First-principles data

r2SCAN gives wurtzite AlN alloyed with Y at 16.7% of the cation sites ((0001) film at -3% biaxial strain, one quasi-random Al40Y8N48 cell) (remark: the same calculation in r2SCAN+rVV10 missed its lab check) a thickness-mode electromechanical coupling coefficient kt² of 3.6 %.
r2SCAN predicts that wurtzite AlN with Ca on 16.7% of the cation sites and Si on 16.7% of the cation sites ((0001) film at +2% biaxial strain, one quasi-random Al32Ca8Si8N48 cell) (remark: the same calculation in r2SCAN+rVV10 missed its lab check) has a thickness-mode electromechanical coupling coefficient kt² of 7.0 %.